Calculated properties

[DFT (r2SCAN)] In2Li2Se3Te [C2]: lattice constant a = 13.36 Å, lattice constant b = 6.069 Å, lattice constant c = 6.173 Å, density = 4.514 g/cm³, mean distance to the nearest neighbour = 2.596 Å, β of the conventional cell = 116.7 °
[hybrid DFT (HSE06)] NaLi2AgI4 (sodium lithium silver iodide) [I-42m], -4.5% uniaxial strain along [110], other dimensions held: calculated band gap = 4.2 eV
[MACE-MPA-0 (machine-learned potential)] Sr2PbO4 [P21/m]: lowest optical phonon at the zone centre (negative if imaginary) = -78.67 cm⁻¹
[SevenNet-l3i5 (machine-learned potential)] intermetallic SrPd2Al [P63/mmc] (remark: without LO-TO splitting): top optical phonon = 296 cm⁻¹
[r2SCAN+rVV10] L12 PtFe3 [Pm-3m], -1.2% biaxial strain in the (110) plane: net moment = 2.3 μB per atom [experimental value: unstrained PtFe3 (Cu3Au (L1_2) type, ordered, Pm-3m): saturation moment per atom 2.2 μB (extrapolated to 0 K, magnetization)]
[DFT (PBEsol)] intermetallic Ti3InAl2 [P4/mmm]: density of states within about 0.2 eV of the Fermi level = 0.867 states/eV per atom, shear modulus (Hill average) = 69.90 GPa, Young's modulus (Hill average) = 174.7 GPa, elastic constant C11 = 211.4 GPa, elastic constant C12 = 59.87 GPa, elastic constant C13 = 82.58 GPa
[HISS] gamma'-MoC [P63/mmc], at 4 GPa: lowest optical phonon at the zone centre (negative if imaginary) = 163.3 cm⁻¹
[hybrid DFT (HSE06)] intermetallic Ru3Rh2Al5 [P2/m], on the lattice of Ru3Ni2Al5: density of states within about 0.2 eV of the Fermi level = 0.255 states/eV per atom
[DFT (PBEsol)] GaTa2C MAX phase, +2.4% biaxial strain in the (0001) plane, other dimensions held: lowest optical phonon at the zone centre (negative if imaginary) = 58.95 cm⁻¹
[DFT (r2SCAN)] In2NAs [R3m], on the lattice of In2NP (remark: doubtful): resistivity at 300 K = 92 μΩ cm
[DFT-LDA] Cs3F2Br [P-3m1] (remark: doubtful: it includes the strain energy of another functional's geometry): energy of formation = -2.5 eV per atom
[hybrid DFT (HSE06)] Pt4P3N5 [R3] (remark: doubtful): energy of formation = 0.0 eV per atom
[PET-OMat-S (machine-learned potential)] intermetallic YZrIn [P63/mmc]: elastic constant C44 = 32.60 GPa, Poisson's ratio (Hill average) = 0.309, longitudinal speed of sound in a polycrystal = 4.071 km/s, transverse speed of sound in a polycrystal = 2.141 km/s, elastic Debye temperature = 242.4 K
[rVV10] Sn3SeS5 [R3], -0.75% uniaxial strain along [11-20]: lowest optical phonon at the zone centre (negative if imaginary) = 64.21 cm⁻¹
[DFT (r2SCAN)] Rb3KI4 (rubidium potassium iodide) [Cmmm]: energy of formation = -1.8 eV per atom
[r2SCAN+D3(BJ)-ATM] CsKNb2O6 (cesium potassium niobium oxide) [R3m]: mean electron mass = 1.37 electron masses
[PET-OMat-S (machine-learned potential)] SnBe2SiAs4 [I-4], -1.6% biaxial strain in the (110) plane (remark: without LO-TO splitting): top optical phonon = 569 cm⁻¹
[GFN1-xTB (tight binding)] Ge4SiC3 [P3m1]: density of states within about 0.2 eV of the Fermi level = 0.215 states/eV per atom
[hybrid DFT (HSE06)] half-Heusler BiRhZr, -1% biaxial strain in the (001) plane: calculated smallest direct gap = 1.783 eV
[PET-OMAD-S (machine-learned potential)] intermetallic YPt2Cu [I4/mmm]: bulk modulus = 151 GPa
[r2SCAN+rVV10] Hg3Cd3Se2Te4 [Cm]: energy of formation = -0.4 eV per atom
[DFT (PBEsol)] IrCuMg4 [P4/mmm]: lowest optical phonon at the zone centre (negative if imaginary) = 95.59 cm⁻¹, resistivity from phonons at 300 K (in the basal plane) = 6.390 μΩ cm, resistivity from phonons at 300 K (along c) = 6.460 μΩ cm, electron-phonon coupling constant λ = 0.191, electrons' mean free path at 300 K = 23.23 nm
[WC] Ti3Se [Cmcm] (remark: doubtful: it includes the strain energy of another functional's geometry): energy of formation = -0.7 eV per atom
[BEEF-vdW] open-framework Si (Si24), +0.8% uniaxial strain along [010]: lowest optical phonon at the zone centre (negative if imaginary) = 55.10 cm⁻¹